We ran DD-PBE0 on HSE06 geometries on a Be substitutional neighboring a Be substitutional in C [Fd-3m, cubic] (0 charge state, spin-1, near-C_3v symmetry) and found that its net spin on all the Be atoms is 0.18 electrons and its net spin on all the C atoms is 1.81 electrons.
When Si-site Be neighboring Si-site P in 4H-SiC [P6_3mc, hexagonal] (4H, charge 0, S=1/2, h-site and k-site Si, nearly C1-symmetric) is calculated with DD-PBE0 on HSE06 geometries, the net spin on all the Be atoms is 0.06 electrons, the net spin on all the C atoms is 0.89 electrons, the net spin on all the P atoms is 0.00 electrons and the net spin on all the Si atoms is 0.05 electrons.